According to PBEsol, the (11-20) surface of In2GaP2Sb (P3m1) (8.5 Å film) has an electron affinity (EA) of 3.86 eV.
At the vdW-DF2 level, a sheet of HfS4Zr (C2/m) (1L nanosheet) shows an electron affinity (EA) of 5.47 eV.
At the HSE06 level, a sheet of Bi2InSbTe6 (Pm) (1 layer) (remark: doubtful) shows an electron affinity (EA) of 4.66 eV.
At the rVV10 level, a sheet of 2H-tin(IV) sulfide (2 ML) shows an electron affinity (EA) of 5.53 eV. Measurements on SnS2 (P-3m1) find an electron affinity of 4.16 eV (single crystal, 300 K, slight surface contamination, possible band bending, XPS and IPES).
At the PBE0@PBE level, the (010) surface of AgTlSe (Pnma) (4.6 Å film) shows an electron affinity (EA) of 2.52 eV.
At the PBE+D3(BJ) level, a NaCl-type lithium fluoride(001) slab (17.6-Å-thick slab) shows an electron affinity (EA) of 0.60 eV. Experiment gives LiF (Fm-3m) an electron affinity of 1 eV (nanostructure, 15 nm nanocrystalline film on Si(001), not epitaxial, (e).
According to PBE+D3(BJ), a sheet of HfSTe (P6_3mc) (1L nanosheet) has an electron affinity (EA) of 5.17 eV.
At the PBEsol level, a MgO2Zn(10-10) slab (R-3m) (5.2-Å-thick slab) shows an electron affinity (EA) of 3.42 eV.
At the r2SCAN+D3(BJ) level, a sheet of Ga4Se3Te (Cm) (1L nanosheet) (remark: doubtful) shows an electron affinity (EA) of 3.79 eV.
According to PBE, the (10-11) surface of GeS2 (P3221) (8.0 Å film) has an electron affinity (EA) of 5.39 eV.
According to HSEsol, an AlAsGaSb(11-20) slab (R3m) (4.2-Å-thick slab) has an electron affinity (EA) of 3.51 eV.
According to r2SCAN+D3(BJ), a sheet of InSSbTe2 (R3m) (1L nanosheet) (remark: doubtful) has an electron affinity (EA) of 5.25 eV.
At the LDA level, an AlAs3GaIn(11-20) slab (P3m1) (8.3-Å-thick slab) shows an electron affinity (EA) of 4.08 eV.
According to RPBE, a β-tin(IV) nitride(0001) slab (6.9-Å-thick slab) has an electron affinity (EA) of 4.67 eV.
According to HSE06@PBE, a sheet of SSeW (P3m1) (3 ML) (remark: doubtful) has an electron affinity (EA) of 5.01 eV.
At the revPBE+D3(BJ) level, a sheet of gallium(II) sulfide (GaS) (R-3m) (3 ML) shows an electron affinity (EA) of 3.72 eV.
At the PBE level, a sheet of GeSb2Se4 (R3m) (1L nanosheet) (remark: doubtful) shows an electron affinity (EA) of 4.73 eV.
According to PBEsol, a GeSn(110) slab (F-43m) (film thickness: 11.0 Å, termination: H) has an electron affinity (EA) of 4.16 eV.
At the LDA level, the (11-20) surface of InGaSbAs (R3m) (8.6 Å film) shows an electron affinity (EA) of 4.14 eV.
At the LDA level, a sheet of GeBiSbSe4 (R3m) (1 layer) (remark: doubtful) shows an electron affinity (EA) of 4.91 eV.
According to LDA+SOC, a sheet of Ge2SeTe (P2_1/m) (2 ML) (remark: doubtful: the cells may differ in a second way, such as a distortion that only some of them made, so their differences needn't come from the stated change) has an electron affinity (EA) of 4.14 eV.
According to r2SCAN+D3(BJ), a sheet of GaIn5Se6 (Cm) (2 ML) (remark: doubtful) has an electron affinity (EA) of 4.29 eV.
According to PBE, an O4SiSn(010) slab (Cmmm) (13.0-Å-thick slab) has an electron affinity (EA) of 5.91 eV.
According to PBE, an Al2N5Sc3(100) slab (C2/m) (13.2-Å-thick slab) has an electron affinity (EA) of 2.81 eV.
According to r2SCAN+rVV10, a CdMgTe2(11-20) slab (R3m) (7.0-Å-thick slab) has an electron affinity (EA) of 3.51 eV.
At the HSE06@PBE level, a HgP4(010) slab (P2_1/c) (7.8-Å-thick slab) shows an electron affinity (EA) of 4.19 eV.
According to HSE06@PBE, a sheet of BiSbSeTe2 (C2/m) (1L nanosheet) has an electron affinity (EA) of 4.15 eV.
At the PBEsol level, the (001) facet of indium(III) oxide (In2O3) (C2/m) (19.8-Å-thick slab) shows an electron affinity (EA) of 5.80 eV. Measurements on In2O3 (Ia-3) find an electron affinity of 4.5 eV.
According to r2SCAN, an As2Ga3Sb(100) slab (I-4m2) (10.3-Å-thick slab) has an electron affinity (EA) of 4.07 eV.
At the LDA level, the (110) facet of orthorhombic tridymite (silicon dioxide) (C222_1) (4.4-Å-thick slab) shows an electron affinity (EA) of 3.29 eV. When SiO2 (amorphous) is measured, the electron affinity is 0.9 eV (298 K).
At the PBE+D3(BJ) level, a sheet of MoSSe (Cm) (2 ML) (remark: doubtful) shows an electron affinity (EA) of 3.74 eV.
At the HSE06 level, a Ba2H6Pt(110) slab (Cmce) (8.2-Å-thick slab) shows an electron affinity (EA) of 1.40 eV.